- [Pt(C2H3N3)(OH)4(H2O)] in water, octahedral, singlet, ligand bound by 1 ring N, protonated at ring N; ligand, in any protonation state: 1,2,4-triazole: B3LYP-D4/C-PCM with no outer waters d(Pt–N_ring) 2.044 Å, shortest Pt–O(hydroxide) distance 1.966 Å, greatest platinum–oxygen distance to coordinated OH⁻ 2.019 Å, platinum–water bond length 2.114 Å